DFT results

At the DFT-r2SCAN level, Cr2CoGe(110) surface in F-43m (film thickness 6.0 Å) (remark: doubtful) shows a workfunction of 4.22 eV.